DFT results

At the r²SCAN level, CuZn2AlS4 in Pmn21 (temperature: 300) shows a κ_L along the highest-κ direction at room temperature (r2SCAN, BTE) of 11.14 W m⁻¹ K⁻¹, a minimum over directions of the lattice thermal conductivity κ_l at room temperature from r2SCAN Boltzmann transport of 10.46 W m⁻¹ K⁻¹, a κ_ph anisotropy ratio (max/min, 300 K, r2SCAN-BTE) of 1.06, a direction-averaged phonon thermal conductivity of the isotopically pure crystal at room temperature from the Boltzmann transport equation with r2SCAN of 10.84 W m⁻¹ K⁻¹, an average frequency-normalised phonon linewidth at room temperature (Boltzmann transport, r2SCAN) of 2.3 % and a ratio of coherence conductivity κ_c to total lattice thermal conductivity κ_L at room temperature (BTE with the r2SCAN functional) of 1 %.